{"formula": "reaction 5 Ti(N(CH3)2)2Cl2(g) + 13 SiH3CH3(g) → Ti5Si3(s) + 10 CH3NCH2(g) + 10 SiH3Cl(g) + 3 H2(g) + 13 CH4(g)", "xc": "ωB97M(2) with measured sublimation enthalpies and rev-vdW-DF2's formation energy of the solid", "remark": "the same calculation in ωB97M-V missed its lab check", "Δ_rH(298 K) [eV]": 10.72}
{"formula": "the reaction Ir(C2H4)2(acac)(g) + N2H4(g) → Ir(s) + 5/2 C2H4(g) + 2 HCN(g) + 2 CO(g) + 7/2 H2(g)", "case": "acac: acetylacetonate", "xc": "ωB97M(2) with measured sublimation enthalpies", "remark": "the same calculation in ωB97M-V missed its lab check", "Δ_rH(298 K) [eV]": 4.07}